* tetragonal Ni$_5$InGa$_2$ (I4/mmm): r²SCAN nickel 3d occupation number per atom 8.9, centre of gravity of the occupied Ni 3d states with respect to the Fermi energy -1.89 eV, indium 5s occupation number per atom 1.2, centre of gravity of the occupied In 5s states with respect to the Fermi energy -6.81 eV, indium 5p occupation number per atom 2.4, centre of gravity of the occupied In 5p states with respect to the Fermi energy -3.93 eV
* Mn2P (P4/nmm): r²SCAN manganese 3d occupation number per atom 5.8, centre of gravity of the occupied Mn 3d states with respect to the Fermi energy -2.80 eV, phosphorus 3p occupation number per atom 4.0, centre of gravity of the occupied P 3p states with respect to the Fermi energy -5.04 eV